DFT results

Formula; Space group; Theory; Mean Bader charge (Ce) [e]; Mean Bader charge (O) [e]; Mean Bader charge (N) [e]
Ce6O5N; C2/m; DFT-r2SCAN; 1.51; -1.45; -1.84